hydroxylated (-111) surface of monoclinic HfO2 with 2.3 terminal and 2.3 bridging OH groups per nm², O atom (in C6H14O3V; bonded to C and V, and to Hf of the surface; one of 2 alike) of the adsorbed product of the step O-H* + VO(OiPr)3 → O-VO(OiPr)2* + iPrOH, 0.76 nm⁻² coverage | r2SCAN+rVV10 (remark: the product may have lower forms) | bond distance R(O–C) 1.46 Å | bond distance R(O–V) 1.87 Å | r(O_ads–Hf_surf) 2.26 Å | vertical position with respect to the top non-H surface atom prior to adsorption 0.4 Å
bare α-Al2O3 (0001) substrate, O atom (bonded to C, and to Al of the surface) of intact adsorbed COS, 0.73 nm⁻² coverage | r2SCAN+rVV10 | bond distance R(O–C) 1.24 Å | r(O_ads–Al_surf) 1.95 Å | vertical position with respect to the top non-H surface atom prior to adsorption 1.8 Å